We ran PBEsol+DMFT on trigonal Ni2Ga2Sn (P-3m1) and found that its largest lasting moment of a d shell in the paramagnet is 0.014 μB, its largest instantaneous moment of a d shell is 0.952 μB and its mass enhancement of the quasiparticles is 1.122.

When orthorhombic Cd2HgS2Se (Imm2) is calculated with PBEsol+U (remark: doubtful: the gap is so narrow that the bands may be inverted), the electron effective mass is 0.03 electron masses.

We ran DFT (PBEsol) on trigonal AlBNP (P3m1) (uniaxial strain ε = -1% along [1-100]) and found that its energy relative to the unstrained cell is 1.270 meV/atom and its uniaxial stress, positive in tension is -3.452 GPa.

When orthorhombic indium orthovanadate (Cmcm) is calculated with PBEsol+DMFT, the largest lasting moment of a d shell in the paramagnet is 0.027 μB and the largest instantaneous moment of a d shell is 1.478 μB.

We ran AM05 on orthorhombic Be4Se3O (Amm2) (remark: doubtful) and found that its mean electronic relative permittivity is 5.747 and its long-wavelength refractive index (mean over directions) is 2.397.

When AlBN2 (Cm) (-0.5% biaxial strain in the (100) plane) is calculated with MN15, the theoretical band gap is 5.90 eV.

We ran hybrid DFT (HSE06) on orthorhombic LuAl2N3 (Imm2) and found that its transverse speed of sound in a polycrystal is 3.430 km/s and its elastic Debye temperature is 496.0 K.

We ran MS1 on BaTiN2 (P4/nmm) and found that its hole mass (harmonic mean over directions) is 0.882 m_e.

We ran M11-L on rhombohedral Sc3S2 (R-3m) (shear strain of +4.5% between the [11-20] and [0001] directions) (remark: doubtful: the run may have ended in a false, metastable or unconverged electronic or spin state) and found that its density of states within about 0.2 eV of the Fermi level is 0.583 states/eV per atom.

When orthorhombic Ta2WSi6 (C222) is calculated with PET-OMat-S (machine-learned potential), the formation energy is -0.40 eV per atom.

When orthorhombic sodium hydroselenide (Ama2) is calculated with MGGAC, the theoretical band gap is 3.75 eV.

When monoclinic In2Ga2AsP3 (Pm) is calculated with DFT (PBEsol), the theoretical band gap is 0.70 eV.

When Nb5Fe (P4/mmm) (+0.8% biaxial strain in the (001) plane) is calculated with DFT (r2SCAN), the strain normal to the (001) plane is -0.819 %.

We ran DFT (PBEsol) on hexagonal V4MgC2Sb (P-6m2) and found that its phonon-limited resistivity at 300 K is 77.7 μΩ cm.

We ran DFT (PBEsol) on Cs2SCl4Br2 (I4/mmm) and found that its elastic constant C33 is 15.77 GPa, its elastic constant C44 is 7.58 GPa, its Poisson's ratio (Hill average) is 0.260, its longitudinal speed of sound in a polycrystal is 2.369 km/s, its transverse speed of sound in a polycrystal is 1.350 km/s and its elastic Debye temperature is 143.1 K.

We ran DFT (PBEsol) on orthorhombic MgHfNiPd (Cmm2) and found that its volume is 16.1 Å³ per atom.